Simulation summary

K2PmTbSe4 (P2/m)
functional: r2SCAN+rVV10
ΔEf: -2.0 eV atom⁻¹

HfRh (Pnma)
functional: r²SCAN
optical absorption per unit volume of a small spherical particle in water between 400 and 700 nm: 12 μm²/μm³
optical absorption per unit volume of a small spherical particle in water between 700 and 1350 nm: 5.6 μm²/μm³

double perovskite NiMnIn₂O₆
functional: r2SCAN+U
mean Bader charge on nickel atoms: 1.35 e
mean Bader charge on manganese atoms: 2.00 e
mean Bader charge on indium atoms: 1.98 e
mean Bader charge on oxygen atoms: -1.22 e

ordered Rb₀.₅Na₀.₅CuI₂ (I222)
functional: r2SCAN+rVV10 shifted to the HSE06 gap
zero-frequency electronic refractive index: 1.92
optical dielectric constant: 3.67
refractive index at a wavelength of 589 nm: 1.98
birefringence in the long-wavelength limit: 0.064
birefringence Δn at 589 nm: 0.054
Abbe number: 18